Simulation summary

| crystal | symmetry | functional | computed bandgap [eV] |
|---|---|---|---|
| BaK₆Br₈ | No. 225 | HSE06 | 5.8 |